Computed values

formula  symmetry  case  functional  remark  surface energy per unit area [J/m^2]
SrTaNO2  Pmc2_1  (0 1 0) surface plane, 23.0 Å slab  DFT-PBEsol  -  1.84
B3 AlP  -  (1 1 0) surface plane, 9.7 Å slab  WC  doubtful: it includes the strain energy of another functional's geometry  1.05
zinc-blende CdSe  F-43m  (1 1 0) surface plane, 6.6 Å slab  DFT-PBE  -  0.29
TiVSi4  Amm2  (010) surface, 7.0 Å film  PET-OMAD-S (machine-learned potential)  -  2.02
InN  F-43m  (1 1 0) surface plane, 10.7 Å slab  PW91  doubtful: it includes the strain energy of another functional's geometry  1.27
YTeF  P4/nmm  (100) surface, 12.2 Å film  DFT-PBE  -  0.39
W3Mo2  C2/m  (0 0 1) surface plane, 10.0 Å slab  rev-vdW-DF2  doubtful: it includes the strain energy of another functional's geometry  3.66
CaI2  Pnnm  (0 0 1) surface plane, 9.1 Å slab  PBEsol+D3(BJ)  doubtful: it includes the strain energy of another functional's geometry  0.44
lautite (CuAsS)  -  (0 1 0) surface plane, 7.5 Å slab  DFT-PBE  doubtful: it includes the strain energy of another functional's geometry  0.41
B-type Sc2O3  C2/m  (100) surface, 17.2 Å film  PET-MAD-S 1.6 (machine-learned potential)  -  1.35
CsCl-type NiAl  -  (1 1 0) surface plane, 10.1 Å slab  PET-OMat-S (machine-learned potential)  -  1.57
Pt2GeSi  Pmma  (1 0 0) surface plane, 9.8 Å slab  r2SCAN+rVV10  doubtful: it includes the strain energy of another functional's geometry  0.92